Calculations on Ga substituting for Si in Zr2MoSi2 (P4/mbm) (1 in 12) with r2SCAN+SOC yield an energy of substitution of 0.7 eV. Calculations on Cu2ZnI4 (I-42m, No. 121) with GGA-PBEsol yield a second-order elastic constant C13 of 19.11 GPa, a second-order elastic constant C33 of 34.43 GPa, a second-order elastic constant C44 of 18.08 GPa, an isotropic Poisson ratio (VRH) of 0.273, an aggregate compressional wave velocity V_P of 2.720 km/s and an aggregate shear-wave velocity V_S of 1.520 km/s. Calculations on Y2NiZn (Fm-3m, No. 225) with HSE06 hybrid DFT (remark: doubtful: it includes the strain energy of another functional's geometry) yield a formation energy per atom of -0.3 eV atom⁻¹. With HSE06 hybrid DFT, we obtain for In2Al2PSb3 (Cm, No. 8) a volume of 30 Å³/atom. With r2SCAN meta-GGA, we obtain for MgCd3SeSTe2 (Cm) a ρ_calc of 5.001 g cm⁻³, an average nearest-neighbour interatomic distance of 2.630 Å, a cell length a of 14.61 Å, a lattice parameter b of 4.412 Å, a c-axis lattice parameter of 7.630 Å and an interaxial angle β in the conventional cell of 100.7 degrees. With r2SCAN meta-GGA, we obtain for the (110) surface of HoPO4 (I41/amd, No. 141) (d_slab = 9.8 Å) (remark: doubtful: it includes the strain energy of another functional's geometry) a surface energy σ of 0.0 J m-2. With r2SCAN+D3(BJ), we obtain for a sheet of Sn4TeS7 (remark: doubtful) an electron affinity χ of 5.4 eV. With HSE06 hybrid DFT, we obtain for the (11-20) surface of Y2CS (P63/mmc, No. 194) (d_slab = 5.5 Å) an ionization energy of 3.5 eV.